Computed values

Compound, Space group, Functional, Remark, Result
rhombohedral ordered Cd0.25Mg0.75S0.75Se0.25, R3m, r²SCAN, -, orientationally averaged effective hole mass (harmonic average) 0.582 m₀
rhombohedral La6MoO12, R-3, r2SCAN+D3(BJ), -, orientationally averaged effective hole mass (harmonic average) 2.813 m₀
tetragonal ordered LiMg0.5Zn0.5As, P-4m2, r²SCAN, -, orientationally averaged effective hole mass (harmonic average) 0.350 m₀
rhombohedral AgAlTe2, R-3m, TASK, -, orientationally averaged effective hole mass (harmonic average) 0.404 m₀
rhombohedral Cu2TeI6, R-3, r2SCAN+rVV10, doubtful, orientationally averaged effective hole mass (harmonic average) 0.621 m₀
tetragonal ordered Ba0.25Sr0.25Ca0.5O, P4/mmm, r²SCAN, doubtful, orientationally averaged effective hole mass (harmonic average) 0.821 m₀
CsRbK2Cl4, P2/m, HSE06, doubtful, orientationally averaged effective hole mass (harmonic average) 1.942 m₀
rhombohedral ordered Cd0.25Zn0.75Se0.5Te0.5, R3m, r²SCAN, -, orientationally averaged effective hole mass (harmonic average) 0.279 m₀
orthorhombic MgPb3S2Se2, Pmm2, r²SCAN, -, orientationally averaged effective hole mass (harmonic average) 0.129 m₀
Al2CO, R-3m, MS0, -, orientationally averaged effective hole mass (harmonic average) 0.627 m₀
monoclinic Cs2LaBiTe4, P2/m, PBEsol, -, orientationally averaged effective hole mass (harmonic average) 0.539 m₀; Voigt–Reuss–Hill shear modulus 13.95 GPa; Young's modulus E in the Hill approximation 35.67 GPa; Poisson's ratio (Voigt–Reuss–Hill average) 0.279; polycrystalline longitudinal sound velocity 2.820 km s⁻¹
orthorhombic Ba4SbI4Cl, Immm, HSE06, -, orientationally averaged effective hole mass (harmonic average) 0.727 m₀
trigonal BaCa2SrTaNbO9, P3m1, N12, doubtful, orientationally averaged effective hole mass (harmonic average) 2.094 m₀
KCsLiVTe4, I-4, PBEsol, -, orientationally averaged effective hole mass (harmonic average) 2.060 m₀; C11 29.79 GPa; C12 11.08 GPa; C13 7.81 GPa; C33 17.84 GPa
orthorhombic MgY2O4, Imma, PBEsol, doubtful, orientationally averaged effective hole mass (harmonic average) 1.914 m₀
monoclinic ordered Cs0.5Rb0.25K0.25Cl, P2/m, r2SCAN+D3(BJ), doubtful, orientationally averaged effective hole mass (harmonic average) 2.004 m₀
SrMg2As2O8, R-3, PBEsol+D3(BJ), -, orientationally averaged effective hole mass (harmonic average) 2.671 m₀
AgTlS, P4/nmm, r2SCAN+rVV10, -, orientationally averaged effective hole mass (harmonic average) 0.663 m₀
Cd3Zn2Te5, R3m, r²SCAN, -, orientationally averaged effective hole mass (harmonic average) 0.242 m₀
tetragonal NaN3, I4/mcm, optPBE-vdW, -, orientationally averaged effective hole mass (harmonic average) 1.598 m₀; Voigt–Reuss–Hill shear modulus 17.59 GPa; Young's modulus E in the Hill approximation 45.03 GPa; C11 62.63 GPa; C12 49.44 GPa
Fr2In2I3Br, Pm, mTASK, doubtful, orientationally averaged effective hole mass (harmonic average) 1.258 m₀
monoclinic ordered Cs0.75Rb1.25Se, Pm, LDA, -, orientationally averaged effective hole mass (harmonic average) 1.693 m₀
Pb2Sb2STe4, R3m, TASK, -, orientationally averaged effective hole mass (harmonic average) 0.143 m₀
orthorhombic SrSc2O4, Ama2, PBEsol, -, orientationally averaged effective hole mass (harmonic average) 4.996 m₀
tetragonal BeAg2SiTe4, I-4, PBEsol, -, orientationally averaged effective hole mass (harmonic average) 0.205 m₀; Voigt–Reuss–Hill shear modulus 20.96 GPa; Young's modulus E in the Hill approximation 55.64 GPa; C11 74.62 GPa; C12 44.70 GPa
orthorhombic Li2SnS3, Imm2, LDA, -, orientationally averaged effective hole mass (harmonic average) 1.314 m₀
MgHg2Se2Te, Imm2, TM, doubtful: the gap is so narrow that the bands may be inverted, orientationally averaged effective hole mass (harmonic average) 0.092 m₀
triclinic ordered MgAgGaSe0.5S2.5, P1, r2SCAN+D3(BJ), doubtful, orientationally averaged effective hole mass (harmonic average) 1.115 m₀
orthorhombic BaTaN3, Cmcm, HSE12s, -, orientationally averaged effective hole mass (harmonic average) 0.745 m₀; highest phonon frequency at q = 0 for the cell used in the calculation 1219 cm^-1
monoclinic ordered BaSe0.2S0.6Te0.2, Cm, LMBJ, doubtful, orientationally averaged effective hole mass (harmonic average) 0.749 m₀
monoclinic ordered BeZn1.5Cd0.5SeTe2, C2, r²SCAN, -, orientationally averaged effective hole mass (harmonic average) 0.277 m₀
cubic HgInI, F-43m, vdW-DF2, -, orientationally averaged effective hole mass (harmonic average) 1.522 m₀